Formula, Symmetry, Case, Theory, Result
β-NiZn, Pm-3m, -, "r2SCAN, for the best-conducting or the mean polarisation", lowest plasmon excitation energy (polarization-averaged or polarized along the best-conducting direction) 14.08 eV
Hf3AlN, Cmcm, -, r2SCAN+rVV10, "solar-weighted absorptance of a planar surface 48 %; plasmonic figure of merit −ε′/ε″ at 633 nm 0.00; reflectivity at 633 nm 49 %; visible light transmission (VLT) at 10 nm film thickness 26 %; polarised reflectance contrast ΔR at 633 nm 8 points; plasma frequency anisotropy ωp,mid/ωp,max along the principal axes 0.59"
TiSiTe, P4/nmm, -, r2SCAN+rVV10, ΔHf -0.7 eV per atom
ThCr2Si2-type BaRh2As2, I4/mmm, -, PBEsol with the coupling to phonons, Sommerfeld constant γ 10.76 mJ/(mol K²)
AgSb5S8, P-1, -, HSE06, theoretical min. direct gap 1.46 eV; theoretical Eg^SOC 1.40 eV
Mg2AlB6, P6/mmm, -, r2SCAN with the coupling to phonons, r2SCAN Sommerfeld coefficient 4.62 mJ/(mol K²)
PbIn2Zr2O4, P-3m1, "wavelength: 633, thickness: 10", PBEsol, red–green coordinate a* 7; b* value 0.00; C* (CIE L*C*h) 7; solar-weighted absorptance of a planar surface 36 %; visible light transmission (VLT) at 10 nm film thickness 60 %; width of the energy window where the principal components of Re ε differ in sign 1.61 eV
SmThN2Br, P3m1, temperature: 300, Boltzmann equation in r2SCAN, BTE-calculated mean phonon thermal conductivity κph at 300 K using the r²SCAN functional 8.40 W m-1 K-1; lowest directional κL at 300 K (r2SCAN) 2.18 W m-1 K-1; lattice thermal conductivity anisotropy κ_max/κ_min at 300 K (r2SCAN) 5.3; mode-averaged phonon linewidth normalized by frequency at 300 K with the r2SCAN meta-GGA 1.2 %; fraction of the phonon thermal conductivity carried by interband tunneling at 300 K (r2SCAN BTE) 1 %